Calculated properties

According to DFT-r2SCAN, CeMgNi4 (F-43m) has a net magnetic moment of 0.00 μB/atom.
At the r²SCAN+rVV10 level, Mo3InS3 (P63/m) shows a net magnetic moment of 0.00 μB/atom.
According to r²SCAN+rVV10, CaF (P4/nmm) has a volume of 21.4 Å³/atom.
At the r²SCAN+rVV10 level, TaAg3S4 (P-43m) shows a shear modulus of 11 GPa and a Young's modulus of 28 GPa.
At the DFT-r2SCAN level, the (110) MnK2Se2 surface (Ibam) shows a surface energy of 0.27 J/m2.
According to r²SCAN+U, NbTi4Ca4NaSi5O25 (P1) has a formation energy of -3.29 eV/atom.
At the r²SCAN+rVV10 level, Ge3SiTe4 (R3m) shows a formation energy of 0.03 eV/atom.
At the r²SCAN+U level, pre-perovskite PbTiO3 (I4/m) shows a formation energy of -2.54 eV/atom. In the lab, PbTiO3 (macedonite, P4mm) shows a formation enthalpy of -1198.7 kJ/mol (298.15 K).
According to DFT-r2SCAN, the (11-22) Ru3ThB2 surface (P6/mmm) has a surface energy of 2.19 J/m2.
According to DFT-r2SCAN, Ir at infinite dilution in ZrScN2 (P4/mmm) has a heat of solution of Ir of 3.22 eV, a heat of solution of Ir at saturation of 3.43 eV and a change of volume by one atom of Ir of 16.3 Å³.
According to DFT-r2SCAN, a neutral S vacancy in Nd2GeS (C2/c) (S-rich) has a formation energy of 5.08 eV.
According to the study of doping limits (r²SCAN+rVV10, against HSE06's band edges), ZnPrCsTe3 (Cmcm) has a n-type doping limit below the conduction-band bottom of 0.24 eV, a p-type doping limit above the valence-band top of -0.04 eV and a higher doping limit of 0.24 eV.
At the G0W0 from r²SCAN (with r²SCAN's spin-orbit coupling added) level, lithium aluminum selenide (I-42d) shows a theoretical least direct gap by G0W0 with spin-orbit coupling of 4.78 eV and a theoretical excess of the least direct gap over the band gap by G0W0 with spin-orbit coupling of 0.00 eV.
At the DFT-r2SCAN level, CdCu2Pr2 (C2/m) shows a shear modulus of 18 GPa and a Young's modulus of 48 GPa.
At the DD-r²SCANH with spin-orbit coupling level, BeAg2GeSe4 (I-4) shows a theoretical band gap of 1.78 eV.
At the DFT-r2SCAN level, the (10-10) surface of Mg2BiN (P63/mmc) shows a surface energy of 0.76 J/m2.